TaRhIr (space group P6_3/mmc, No. 194) / DFT (r2SCAN) / interband ε2 (0.5 eV): 52 / interband ε2 (0.75 eV): 37 / interband ε2 (1 eV): 25 / interband ε2 (1.25 eV): 20 / interband ε2 (1.5 eV): 20 / interband ε2 (2 eV): 26